Formula & Symmetry & System & Method & Remark & Formation energy [eV per atom] & experiment \\
\hline
HgP2 & Pna2_1, orthorhombic & - & r2SCAN+D3(BJ)+SOC & doubtful: it includes the strain energy of another functional's geometry & -0.03 & - \\
Y2ScH3I6 & Cm & - & PET-OMat-S+D3(BJ) (machine-learned potential) & - & -1.42 & - \\
SrSnCdSb2 & Cmc21 & - & hybrid DFT (HSE06) & doubtful: it includes the strain energy of another functional's geometry & -0.47 & - \\
BaAgGa3 & I4mm, tetragonal & - & PET-OMat-S (machine-learned potential) & - & -0.37 & - \\
BaAgZn2 & R3m, rhombohedral & - & r2SCAN+SOC & - & -0.21 & - \\
LaAlO3 & C2/c & - & hybrid DFT (HSE06) & doubtful: it includes the strain energy of another functional's geometry & -3.39 & LaAlO3 (perovskite, R-3c): formation enthalpy -1801.6 kJ/mol (298 K) \\
CdZn2S3 & Cc, monoclinic & - & SOGGA & doubtful: it includes the strain energy of another functional's geometry & -0.70 & - \\
ordered Ba0.5Ca1.5CoNaN & Fmmm, orthorhombic & - & hybrid DFT (HSE06) & - & 0.05 & - \\
HgZn2Te3 & Imm2, orthorhombic & - & SCAN & doubtful: it includes the strain energy of another functional's geometry & -0.36 & - \\
Ba3Bi2S8 & P-3m1, trigonal & - & hybrid DFT (HSE06) & - & -0.95 & - \\
LaPt3B & P4mm, tetragonal & - & DFT (r2SCAN) & - & -0.98 & - \\
Ti3Pd3SiGe2 & P-62m, hexagonal & - & DFT (r2SCAN) & - & -0.77 & - \\
Mg3Au2Zn2 & Cmmm & - & DFT (LDA) & doubtful: it includes the strain energy of another functional's geometry & -0.36 & - \\
MgHg2Zn3Te6 & Cm, monoclinic & - & DFT-PBEsol & - & -0.35 & - \\
HfTaNb2S8 & C2/m & - & rVV10 & - & -1.27 & - \\
Nb2RuAl3 & P6_3/mmc, hexagonal & - & DFT (LDA) & - & -0.46 & - \\
TiIr2In & P4/mmm, tetragonal & - & optB86b-vdW & doubtful: it includes the strain energy of another functional's geometry & -0.56 & - \\
Bi6SeS5Te3 & Cm, monoclinic & - & rev-vdW-DF2 & - & -0.39 & - \\
Zr2ZnIn & Pmmm, orthorhombic & - & DFT-PBEsol & - & -0.33 & - \\
ordered In0.75Al0.25As0.5Sb0.5 & P3m1, trigonal & - & DFT-PBEsol & - & -0.12 & - \\
ordered Hf2.5Zr0.5CP & Amm2, orthorhombic & - & DFT (r2SCAN) & - & -1.16 & - \\
PdAu2Al6 & Immm, orthorhombic & - & r2SCAN+SOC & - & -0.57 & - \\
Cu2RhI6 & R-3, rhombohedral & - & HSE06+D3(BJ) & doubtful: it includes the strain energy of another functional's geometry & -0.55 & - \\
Pb6Sn6S8Te3Se & Cm, monoclinic & - & DFT-PBEsol & - & -0.46 & - \\
HfTi2Se6 & P-31m, trigonal & isolated sheet, thickness 1 layer & GAM & doubtful: it includes the strain energy of another functional's geometry & -0.69 & - \\
Ca4IrZn & C2/c & - & GAM & doubtful: it includes the strain energy of another functional's geometry & 0.03 & - \\
CuPSe & Pnma, orthorhombic & - & MACE-MPA-0 (machine-learned potential) & - & -0.13 & - \\
IrPTe & Pmn2_1, orthorhombic & - & TM & - & -0.45 & - \\
Ti2Co3NiSi2Ge2 & C2 & - & PET-OMat-S (machine-learned potential) & - & -0.45 & - \\
Mg2Ge2SeS2Te3 & Cm & - & DFT (r2SCAN) & - & -0.42 & - \\
PuZn2 & Fd-3m, cubic & - & DFT (r2SCAN) & doubtful: it includes the strain energy of another functional's geometry & -0.29 & - \\
Li2MgIn & Fm-3m & - & r2SCAN+SOC & doubtful: it includes the strain energy of another functional's geometry & -0.27 & - \\